Simulation summary

## near-interface V_Ga for SiO<sub>2</sub> on polar-face GaN, 6.0 Å into the GaN from interface 1, the Ga face, (0001), of GaN against SiO2, at a site bonded to 4 N
hybrid DFT (HSE06) results
remark: one site in one model; a metastable level; the defect moves or rebonds away from this site; this method missed its lab check; includes rebonding
optical (vertical) defect level for charge 0 → +1, referenced to the valence band edge of GaN: 0.37 eV
E<sub>rel</sub> (q: 0 → +1, after the vertical transition): 0.66 eV
ΔQ = (Σ m<sub>i</sub> ΔR_i²)^½ between charge states +1 and 0: 11.0 amu^½ Å

## V_N defect in the interface region of HfO<sub>2</sub> on GaN(0001), 4.1 Å into the GaN from interface 1, the Ga face, (0001), of GaN against HfO2, at a site bonded to 4 Ga
hybrid DFT (HSE06) results
remark: one site in one model; a metastable level; this method missed its lab check
optical (vertical) defect level for charge +2 → +1, referenced to the valence band edge of GaN: 1.47 eV
E<sub>rel</sub> (q: +2 → +1, after the vertical transition): 0.98 eV
optical (vertical) defect level for charge +1 → +2, referenced to the valence band edge of GaN: -0.29 eV
E<sub>rel</sub> (q: +1 → +2, after the vertical transition): 0.78 eV
ΔQ = (Σ m<sub>i</sub> ΔR_i²)^½ between charge states +2 and +1: 3.8 amu^½ Å